{"compound": "a shorted capacitor of polar (Pca21) Hf0.5Zr0.5O2 (001) between W(110) electrodes", "system": "8 cation planes thick, ordered alloy, bcc W strained to fit the film, abrupt single-domain model, polarization counted from cubic fluorite, with Y in place of all the outermost cations and 1/2 O removed for each outermost cation at its top interface, polarized toward the top interface, at the interface that the polarization points away from", "method": "r2SCAN+rVV10", "remark": "not checked against measurements", "interfacial separation (outermost film cations to first electrode plane) [angstrom]": 2.77, "interface-plane rumpling on the electrode side [angstrom]": 0.23, "Bader charge per unit area of the electrode half nearer the interface [e/nm²]": 3.13, "mean Bader charge q_Bader of the film's outermost O [e]": -1.26, "height of the film's outermost O atom relative to its last cation plane [angstrom]": 1.46}